Simulation summary

With optB86b-vdW, we obtain for ordered Sn0.5Ge0.5S (Pm, no. 6) a magnetic moment of 0.0 μB per atom.
Calculations on NaNi4P2 (P4_2/mnm, no. 136) with r2SCAN+rVV10 yield a magnetic moment of 0.0 μB per atom.
With DFT-HSE06, we obtain for Li4GeO3(O2) (Pm, no. 6) a calculated band gap of 4.1 eV.
Calculations on NaFe2VS4 (Cm, no. 8) (double counting: following, kelvin: 600) with PBEsol+DMFT at 600 K yield a magnetic ions' share of the states at the poorer edge of the gap by DMFT, taken as 0 if there is no gap or a wide band sets it of 58 %.
With r2SCAN+rVV10, we obtain for Cs2NiHgH6 (Fm-3m, no. 225) a magnetic moment of 0.0 μB per atom.
With DFT-r2SCAN, we obtain for Co3Al2Si2 (Cmmm, no. 65) a shear modulus of 119 GPa and a Young's modulus of 296 GPa.
Calculations on NaMgAlI6 (P-1) with DFT-HSE06 yield a calculated least direct gap of 3.87 eV.
With DFT-r2SCAN, we obtain for Na2PdGe (P6_3/mmc, no. 194) a formation energy of -0.2 eV per atom.